[HSE06 (on a learned potential's structures, which DFT didn't relax again where its forces were small, with any size correction from that potential's own relaxations, and in HSE06's lattice)] MgSnB2O6 [R-3] (remark: here with no correction for the supercell's size): migration barrier for O by vacancies in all three directions, by HSE06 = 1.25 eV
[DFT-r2SCAN] Sr5Nb4O15 [P-3c1]: depth of the self-trapped electron's level = 0.96 eV, electron self-trapping energy = 0.28 eV
[DFT-r2SCAN] IrNb [Pmma], (102)-oriented surface: surface energy = 2.6 J/m2
[DFT-r2SCAN] Tc2Mo4DySe8 [P-1]: bulk modulus = 79 GPa